Calculations on rocksalt gallium phosphide (space group Fm-3m, #225) with PET-OMat-S (machine-learned potential) yield an energy relative to zinc blende of 410.6 meV atom⁻¹.

Calculations on wurtzite ZnSe (space group P63mc) with PBE+D3(BJ) yield an energy relative to zinc blende of 5.19 meV atom⁻¹.

Calculations on zinc oxide (ZnO) (space group P63/mmc, #194) with MACE-MPA-0+D3(BJ) (machine-learned potential) yield an energy relative to zinc blende of 276.2 meV atom⁻¹.